First-principles data

| crystal | symmetry | system | theory | remark | result |
|---|---|---|---|---|---|
| monoclinic Sr<sub>2</sub>RhIr | #8 | 193Ir Mössbauer spectrum | r2SCAN+rVV10 | - | quadrupole splitting (QS) at the Ir site 2.38 mm/s; EFG V<sub>zz</sub> (Ir) 15.1 ×10²¹ V/m²; quadrupole asymmetry parameter for iridium 0.36 |
| AuBa₂Te₃ | Cmcm | - | r2SCAN+rVV10 | - | EFG V<sub>zz</sub> (Au) -3.87 ×10²¹ V/m²; quadrupole asymmetry parameter for gold 0.72; magnitude of the Au quadrupole coupling constant 51.1 MHz; highest Au NQR frequency 27.7 MHz |
| BiSb3Te6 | Cm | Mn on Sb's site, site 2a at 0.19 0 0.4, in the growth that favours it most | r2SCAN+rVV10 with HSE06 band edges | further charges may be stable | formation energy with the Fermi level at midgap 0.21 eV |
| rhombohedral CdSnF<sub>6</sub> | #148 | Sb dopant on a Sn site, at the allowed chemical potentials that minimize its formation energy | r2SCAN with HSE06 band edges | - | formation energy with the Fermi level at midgap -1.06 eV |
| hexagonal BaYbSi<sub>4</sub>N<sub>7</sub> | #186 | - | r2SCAN and HSE06 | - | static dielectric constant 12.0 |
| Ni0.125Cu0.875WO4 | P2/c | random alloy | r2SCAN+U | The cell didn't keep the structure that is given, since it was strained by 6%, so its values are those of a distorted form | total spin moment per atom 0.00 μB per atom; relative volume of mixing ΔV<sub>mix</sub>/V<sub>Vegard</sub> 0.1 % |
| tetragonal TaAuZn<sub>2</sub> | #99 | - | r2SCAN meta-GGA | - | magnitude of the Au quadrupole coupling constant 80.4 MHz; highest Au NQR frequency 40.2 MHz |
| monoclinic Ni<sub>3</sub>Se<sub>4</sub>O<sub>10</sub>Cl<sub>2</sub> | #12 | T/K = 300 | r2SCAN+U | - | cutoff frequency for 90% of the phonon heat transport 246 cm-1 |
| cubic TiRuIrIn | #216 | holes | HSE06 + spin-orbit coupling | - | max. power factor/τ (T = 300 K) 6.4 ×10¹⁰ W/(m K² s); max. power factor/τ (T = 600 K) 17 ×10¹⁰ W/(m K² s); max. power factor/τ (T = 900 K) 30 ×10¹⁰ W/(m K² s) |
| LaTe2 | Pma2 | electrons | r2SCAN + spin-orbit coupling | The undoped crystal's own electrons and holes change the coefficient by 10 μV/K or more up to 10²⁰ per cm³ at 300 K, up to 10²⁰ at 600 K and up to 10²¹ at 900 K, and the second set's often at heavier doping and lower temperature too. Those values, of which some even have their sign reversed, hang on the overlap, and on giving electrons and holes the same relaxation time. r2SCAN can close a real gap. HSE06 gives these bands no gap | Seebeck coefficient at 300 K and a carrier concentration of 1e+21 cm⁻³ -33 μV K⁻¹ |
| P4/nmm AgLaOS(001) on I4mm Pb2ZrTiO6(110) [perovskite (100)] | - | - | r2SCAN+rVV10 | - | interface dipole barrier 0.70 eV |
| Co2FeO4 | P4122 | - | HSE06 hybrid DFT | - | theoretical E<sub>g</sub> (direct) 3.26 eV |
| monoclinic AgZnInTe<sub>3</sub> | #8 | - | r2SCAN+rVV10 | - | one-dimensional rms displacement of Ag atoms at 298 K 0.176 Å; one-dimensional rms displacement of Zn atoms at 298 K 0.142 Å; one-dimensional rms displacement of In atoms at 298 K 0.133 Å; one-dimensional rms displacement of Te atoms at 298 K 0.129 Å |
| Hf2VAl3 | R-3m | - | r2SCAN + spin-orbit coupling | - | magnetic anisotropy constant K 0.83 MJ/m³; E<sub>MCA</sub> 0.54 meV per magnetic atom |
| IrCuBaO₅ | C2/c | - | r2SCAN+U | - | EFG V<sub>zz</sub> (Ir) 11.6 ×10²¹ V/m²; quadrupole asymmetry parameter for iridium 0.47; magnitude of the Ir quadrupole coupling constant 229 MHz; highest Ir NQR frequency 118 MHz |
| tetragonal TiMnPd<sub>2</sub> | #139 | - | r2SCAN + spin-orbit coupling | - | orbital moment of Ti for c-axis magnetisation -0.015 μB; orbital moment of Mn for c-axis magnetisation 0.012 μB; Ti orbital moment for magnetization along the a axis 0.006 μB; Mn orbital moment for magnetization along the a axis 0.007 μB |